DFT results

At the r²SCAN level, a Ga atom (bonded to 5 O; 3.89 Å from the defect) at an O vacancy with one H 2.0 Å away (charge -1; as H on metal; the missing O was bonded to 2 Ga and 2 Zn; the metals nearest to the vacant site are Ga at 1.5 Å, Zn at 1.6 Å, Ga at 2.0 Å, Zn at 2.7 Å and Zn at 2.8 Å) in a-Ga-Zn-O (cation ratio Ga:Zn = 2:1) (remark: such values missed their lab check; a learned potential made the glass; metals trap two of the electrons) shows a ⁷¹Ga quadrupolar coupling constant C_Q of 23.5 MHz and a quadrupolar asymmetry parameter η_Q of 0.29.